Compound & Case & Method & Remark & Result \\
\hline
elementary step RuO4* → RuO3* + O* on H-covered Ru(0001) with 7.9 preadsorbed H atoms per nm² & 1.02 nm² surface supercell & rev-vdW-DF2 & this method missed its lab check on clean surfaces' barriers; no saddle, as the path falls straight to the products; the top lies below the separated reactants or products & barrier along the proposed path, relative to the gas-phase reactant -4.38 eV \\
MeSO3H adsorbed on amorphous SiO2 with 4.1 Si-CH3 per nm² & coverage 0.69 × 10¹⁴ cm⁻², molecular state & r2SCAN+rVV10 & one small patch, and a learned potential made the glass & slab deformation energy 0.10 eV; adsorbate contribution to the deformation energy 0.09 eV; interaction energy of adsorbate and substrate frozen in their adsorbed geometries -0.96 eV; nonlocal dispersion contribution to the adsorption energy -0.40 eV \\
amorphous InGaZnO4 (cooled at 3 K/ps) & O atom (bonded to 4 In; 3.68 Å from the defect) at interstitial H (charge -1; as H on metal; nearest metals Zn at 1.6 Å, Zn at 1.7 Å, Ga at 2.7 Å, In at 2.9 Å and In at 3.3 Å) & DFT (r2SCAN) & such values missed their lab check; a learned potential made the glass; usually not the lowest form at this charge & ¹⁷O quadrupole coupling constant (C_Q) 2.92 MHz; electric-field-gradient (EFG) asymmetry η 0.30 \\
clean, unfunctionalized surface of amorphous HfO2 & reaction HfCl4 → HfCl3* + Cl* at a full inhibitor layer of (dimethylamino)trimethylsilane (bound by SiMe3(NMe2) → SiC3H9* + C2H6N*; 0.8 per nm²), surface cell area 1.19 nm², p = 10 Pa & transition-state theory on ωB97M-V//r2SCAN+rVV10 & not checked against measurements; from a constrained structure, not a true saddle; one patch of a glass that a learned potential made; with estimated vibrations & log10 of the first-order rate constant for reaction of the adsorbed species, in s⁻¹, at 250 °C 12.4 \\